DFT results

Calculations on CoPtNi6Si8 in Pm, no. 6 (-2% biaxial strain in the (001) plane) with r²SCAN yield a density of states within about 0.4 eV of the Fermi level of 0.259 states/eV per atom, an energy relative to the unstrained cell of 8.397 meV/atom and a mean in-plane stress, positive in tension of -5.082 GPa. With DFT-LDA, we obtain for Ba2CaScTi2O9 in P-3m1, no. 164 an energy of formation of -3.38 eV/atom.